DFT results

Ag-Zn-Ga compound Ag2ZnGa (Imm2, No. 44) by r2SCAN → Ag 4d electron count per atom (filled states) 9.8, centre of gravity of the occupied Ag 4d states with respect to the Fermi energy -5.36 eV, Zn 3d electron count per atom (filled states) 10, centre of gravity of the occupied Zn 3d states with respect to the Fermi energy -7.79 eV, Ga 4s electron count per atom (filled states) 1.4, centre of gravity of the occupied Ga 4s states with respect to the Fermi energy -6.46 eV
BaAgIrF6 (barium silver iridium fluoride) (P312, No. 149) by r2SCAN → distance between the nearest iridium and fluorine atoms 2.02 Å, distance between the nearest silver and fluorine atoms 2.43 Å, distance between the nearest barium and fluorine atoms 2.61 Å
Tm2S3 (thulium sulfide) (Pnma, No. 62) by r2SCAN → density of states effective mass for electrons 0.45 mₑ, NC (300 K) 7.6e+18 cm⁻³, energy distance from the lowest conduction band to the next 0.92 eV, hole eff. mass 0.73 mₑ, hole density-of-states effective mass 0.81 mₑ, effective density of states in the valence band at 300 K 1.8e+19 cm⁻³
Hf-V-Cr compound Hf2V3Cr (R-3m, No. 166) by r2SCAN → net magnetic moment μ 0.33 μB per atom
Sc-Cu-In compound Sc6Cu2In (Immm, No. 71) by r2SCAN → saturation magnetisation μ_0M_s 0.048 T, spin polarization P at the Fermi energy 24 %
tetragonal tungsten bronze NaBa2Nb5O15 (P4bm, No. 100) by r2SCAN shifted to the HSE06 gap → ordinary refractive index at 589 nm 2.24, refractive index for 589 nm light polarised parallel to the c-axis 2.19; vs experimental value: NaBa2Nb5O15 (phase not stated): refractive index = 2.22 (at 630 nm, along c, 298 K); NaBa2Nb5O15 (tungsten bronze): refractive index = 2.326 (in the basal plane)
CuAl2Se4 (copper aluminum selenide) (I-42m, No. 121) by r2SCAN → spectral width of the indefinite-permittivity range 0.47 eV, mean imaginary part of the interband dielectric function from 800 to 2500 nm 2.5
Y2O2(CN2) (P-3m1, No. 164) by r2SCAN → yttrium electric field gradient (Vzz) 5.82 ×10²¹ V/m², asymmetry parameter η of the Y EFG tensor 0.00, carbon electric field gradient (Vzz) -4.22 ×10²¹ V/m², asymmetry parameter η of the C EFG tensor 0.00, oxygen electric field gradient (Vzz) -0.72 ×10²¹ V/m², asymmetry parameter η of the O EFG tensor 0.00
Cu2CmO4 (I41/a, No. 88) by r2SCAN → enthalpy of formation -1.79 eV per atom
BaYAuS3 (barium yttrium gold sulfide) (Cmcm, No. 63) by r2SCAN → elastic stiffness constant C11 116 GPa, elastic stiffness constant C12 41.2 GPa, elastic stiffness constant C13 19.2 GPa, elastic stiffness constant C22 89.5 GPa, elastic stiffness constant C23 29.5 GPa, elastic stiffness constant C33 109 GPa
La-Ga-Sn compound La3Ga2Sn3 (Cmcm, No. 63) by r2SCAN → average partial charge on lanthanum by Bader partitioning 1.35 e, average partial charge on gallium by Bader partitioning -0.68 e, average partial charge on tin by Bader partitioning -0.90 e
RbNaPuCl6 (rubidium sodium plutonium chloride) (P-31c, No. 163) by r2SCAN+U → distance between the nearest plutonium and chlorine atoms 2.61 Å, distance between the nearest sodium and chlorine atoms 2.80 Å, distance between the nearest rubidium and chlorine atoms 3.30 Å